Calculated properties

1. an SnS-type monolayer of PbS, relaxed from a polar start: DFT-PBEsol (remark: not checked against measurements; it has no polar well) lattice constant along the armchair axis 4.167 Å, lattice constant along the zigzag axis 4.167 Å, thickness between its outer atomic planes 2.81 Å, polar displacement of the metals along the armchair axis -0.001 Å
2. an SnS-type monolayer of SnGeS2 (Ge and S above, Sn and S below), relaxed from a polar start: DFT-PBEsol (remark: not checked against measurements) lattice constant along the armchair axis 4.143 Å, lattice constant along the zigzag axis 3.862 Å, thickness between its outer atomic planes 2.69 Å, polar displacement of the metals along the armchair axis 0.328 Å, in-plane 2D polarization 303 pC/m, electrostatic potential step (vacuum above minus below) -0.447 V